We ran GGA-PBEsol on the lithium metasilicate(110) surface (space group Cmc21, #36) (d_slab = 4.7 Å) and found that its E_vac − E_VBM is 5.65 eV. When a sheet of Hf1 S2 Sn1 Te2 (space group P2/m, #10) (1 layer thick) is calculated with r2SCAN+rVV10, the D(E) averaged from about 0.2 eV below to about 0.2 eV above EF is 0.132 states/eV per atom. When a Br-for-Se substitution (Br_{Se}) in S1 Sc2 Se1 (space group P63/mmc, #194) (1 out of 8) is calculated with PET-MAD-S 1.6 (machine-learned potential), the substitution energy E_sub is 1.14 eV. We ran GGA-PBEsol on Mn1 Nb1 Ru3 Ta1 (space group I4/mmm, #139) and found that its net magnetization is 0.73 μB/atom. When Co1 Se6 Ta2 (space group C2/m, #12) is calculated with rev-vdW-DF2, the ΔEf is -0.61 eV atom⁻¹. When a neutral Zr monovacancy (V_{Zr}) in Pd6 Sc1 Zr1 (space group P4/mmm, #123) (periodic cell with 32 atoms) is calculated with r²SCAN, the average outward relaxation of the first-neighbor shell around the defect is -0.013 Å and the maximum displacement of a host atom from its unrelaxed position is 0.020 Å. We ran HSE on the Cu2 Pd5 Sb1(100) surface (space group I4/mmm, #139) (d_slab = 4.0 Å) and found that its workfunction is 4.59 eV. When Ag2 Bi1 In5 Ni2 (space group P3m1, #156) is calculated with r²SCAN, the unit-cell parameter a is 4.537 Å and the length of lattice vector c is 11.87 Å. When Li2IrCl6 (space group R-3) is calculated with rVV10 (remark: without LO-TO splitting), the highest Γ-point phonon frequency is 320 cm⁻¹. When a (100) film of B2 Ta2 W1 (~12 Å thick, indexed on the ordered crystal's axes, outermost Ta replaced by Ti) is calculated with PBEsol+DMFT, the maximum dynamically screened moment of a d shell in the paramagnetic state is 0.121 μB, the max. d-shell μ_inst is 1.549 μB and the m*/m_band is 1.036. We ran r2SCAN+D3(BJ) on ZrPtS3Se (space group P3m1) and found that its theoretical largest energy gap near the Fermi level is 0.539 eV and its theoretical highest occupied to lowest unoccupied eigenvalue gap is 0.539 eV. We ran HISS on the (100) surface of Mg2ZnN2 (space group C2/m) (4.6 Å film) and found that its theoretical min. direct gap is 1.188 eV. We ran HSE on a neutral Ge monovacancy (V_{Ge}) (site 7 of 7) in C2 Ge7 Si5 (space group R3m, #160) (periodic cell with 42 atoms) and found that its D(E) averaged from about 0.4 eV below to about 0.4 eV above EF is 0.152 states/eV per atom. When the (001) surface of MnIr2Ni6 (space group P-1) (5.4 Å film) is calculated with MACE-MPA-0 (machine-learned potential) (remark: not the ground state), the surface energy per unit area is 2.49 J m-2. We ran GGA-PBEsol on the (10-10) surface of Zr2Ni4ZnAl (space group P-3m1) (14.1 Å film) and found that its workfunction is 3.86 eV. We ran HSE on arsenic pentaselenide (space group Fdd2, #43) and found that its theoretical largest energy gap near the Fermi level is 2.763 eV and its theoretical highest occupied to lowest unoccupied eigenvalue gap is 2.763 eV. We ran PET-MAD-S 1.6+D3(BJ) (machine-learned potential) on Bi2 Cs1 Li1 Na4 (space group P3m1, #156) and found that its GH is 8.70 GPa, its Hill-averaged Young's modulus is 21.75 GPa, its second-order elastic constant C11 is 33.18 GPa, its second-order elastic constant C12 is 13.91 GPa, its second-order elastic constant C13 is 2.30 GPa and its second-order elastic constant C33 is 29.45 GPa. When a neutral V-on-Mn antisite in Mn2V2O7 (space group P-1) (66-atom cell) is calculated with r²SCAN, the net spin magnetization integrated over the cell is 58 μB and the largest atomic spin magnetic moment is 4.237 μB. We ran SevenNet-l3i5 (machine-learned potential) on the Ba1 Mn1 O6 W1(11-20) surface (space group P312, #149) (d_slab = 5.1 Å) and found that its surface energy per unit area is 0.63 J m-2. We ran GGA-PBEsol on Si substituting for Ge (9-fold site) in Pd3Ni4Ge4 (space group Imm2) (1 in 12) and found that its substitution energy E_sub is -0.63 eV. When the Cu3 Mg1 Ni2(0001) surface (space group R-3m, #166) (d_slab = 6.3 Å) is calculated with BEEF-vdW, the theoretical bandgap energy is 0.00 eV. When a Se-for-Ta substitution (Se_{Ta}) in Ba3 O9 Sr1 Ta2 (space group P-3m1, #164) (1 out of 4) is calculated with BLYP, the net spin magnetization integrated over the cell is 1 μB and the largest atomic spin magnetic moment is 0.184 μB. When Co6 Nb5 Pt1 (space group Immm, #71) is calculated with HISS, the theoretical bandgap energy is 0.00 eV. We ran GGA-PBEsol on Sr2LiAg3Al2Se8 (space group P2) and found that its mean interatomic distance between silver and its 5 nearest neighbouring atoms is 2.804 Å and its mean interatomic distance between lithium and its 5 nearest neighbouring atoms is 2.819 Å.